| compound | symmetry | case | theory | remark | result |
|---|---|---|---|---|---|
| monoclinic AgPdO2 (100) | No. 12 | slab thickness = 5.7 Å | HSE06 hybrid DFT | - | calculated VBM–CBM gap 1.26 eV |
| Zr3NbC4 | Cmmm | neutral H interstitial, 32-atom cell, from the pure elements | PET-OMAD-S (machine-learned potential) | - | defect formation enthalpy ΔH_f 0.72 eV |
| orthorhombic RhAg2Sc3Ge3 | No. 38 | - | r2SCAN+SOC | doubtful: the cell and its end members may not have kept one structure | energy relative to the composition-weighted average of ScRhGe and ScAgGe in their P-62m forms 28.62 meV/atom |
| rhombohedral ordered Hf1.5Zr0.5CN | No. 160 | - | DFT (PBEsol) | - | near-Fermi-level density of states (DOS, window half-width ≈ 0.4 eV) 0.230 states/eV per atom |
| ordered GaSe0.5S0.5 | - | arsenic substitutional on sulfur (AsS) in a sheet, 1-in-8 replacement | PBEsol+D3 | - | ionization energy 5.53 eV |
| orthorhombic Sn2CaO4 | No. 74 | germanium substitutional on tin (GeSn) (6-fold site), 1-in-8 replacement | HSE06 hybrid DFT | - | calculated maximum bandgap in the neighbourhood of the Fermi energy 2.381 eV; calculated energy separation between the highest filled and lowest empty states 2.381 eV |
| cubic MgSr3P | No. 221 | - | DFT-LDA | - | near-Fermi-level density of states (DOS, window half-width ≈ 0.4 eV) 0.920 states/eV per atom |
| monoclinic BeSb2 | No. 15 | tellurium substitutional on antimony (TeSb) (site 2 of 5), 1-in-32 replacement | HSE06 hybrid DFT | - | calculated maximum bandgap in the neighbourhood of the Fermi energy 0.398 eV; calculated energy separation between the highest filled and lowest empty states 0.000 eV |
| B1 PuTe | - | - | HISS | - | max. atomic spin moment m_s 5.316 μB |
| triclinic ordered Ba0.25Sr0.75LaNSe | No. 1 | - | DFT (PBEsol) | - | V/N 26.8 Å³/atom |
| monoclinic Bi2MgO4 | No. 12 | selenium substitutional on oxygen (SeO) (next to 1 Bi and 2 Mg), 1-in-16 replacement | HSE06 hybrid DFT | - | calculated maximum bandgap in the neighbourhood of the Fermi energy 2.658 eV; calculated energy separation between the highest filled and lowest empty states 2.658 eV |
| rhombohedral Zn5Mg2S6Se | No. 160 | aluminum substitutional on zinc (AlZn) (site 5 of 5), 1-in-15 replacement | MACE-MPA-0 (machine-learned potential) | - | substitution energy E_sub -0.30 eV |